Calculated properties

| formula | system | method | remark | result |
|---|---|---|---|---|
| ligand substitution reaction [In(NH3)2(H2O)4]³⁺ + NH3 → [In(NH3)3(H2O)3]³⁺ + H2O in water | - | ωB97M-V/C-PCM//B3LYP-D4 with no outer waters | the same calculation in ωB97M-V/SMD missed its lab check | log10 of the association constant at 25 °C 8.3 |
| wurtzite-structure AlN containing 4.17 at.% boron and 4.17 at.% yttrium relative to total cations | single-domain, fully relaxed Al44B2Y2N48 supercell, one special quasi-random structure | r2SCAN | not checked against measurements | stiffness coefficient C11 381 GPa; stiffness coefficient C12 138 GPa; stiffness coefficient C13 113 GPa; stiffness coefficient C33 365 GPa; stiffness coefficient C44 114 GPa |